Calculated properties

## Rb3La3S3Te2Se [Cm, #8]
PBEsol results
cell volume per atom: 33.3 Å³/atom

## ZnMoN2 [P6_3/mmc, #194]
PBEsol results
lowest zone-centre optic mode frequency (negative when imaginary): 67.06 1/cm
relative permittivity ε_r (electronic contribution, averaged over directions): 14.16
n_∞ (orientational average): 3.763

## Rb2AgAuS2 [P-6m2, #187]
PBEsol results
Voigt–Reuss–Hill shear modulus: 13.26 GPa
Young's modulus E in the Hill approximation: 35.79 GPa
C11: 80.25 GPa
C12: 65.11 GPa
C13: 15.41 GPa
C33: 45.77 GPa

## TiNbRh4Al2 [Pmm2, #25], at the lattice parameters of TiNbCo4Al2
HSE06 results
electronic DOS in a window of about ±0.2 eV centered on the Fermi energy: 0.395 states/eV per atom

## VCr2 [Fd-3m, #227]
HSE06 results
lowest zone-centre optic mode frequency (negative when imaginary): 214.4 1/cm

## YNbGa [P4/nmm, #129]
HSE06 results
remark: doubtful: it includes the strain energy of another functional's geometry
enthalpy of formation: -0.50 eV atom⁻¹

## CsCl-type RhMg [Pm-3m, #221]
PBEsol results
remark: without LO-TO splitting
ω_max(Γ): 288 1/cm

## BaNi3 [R-3m, #166]
r2SCAN+rVV10 results
cell volume per atom: 18.9 Å³/atom

## CaZnP [C2/m, #12]
HSE12s results
theoretical energy gap: 1.19 eV

## AcAg2BSe4 [I222, #23]
SevenNet-0 (machine-learned potential) results
θ_D from elastic constants: 188.4 K

## Mg5Ni [P4/mmm, #123]
optB88-vdW results
enthalpy of formation: -0.05 eV atom⁻¹

## In2Au3As5 [R3m]
r2SCAN results
enthalpy of formation: 0.05 eV atom⁻¹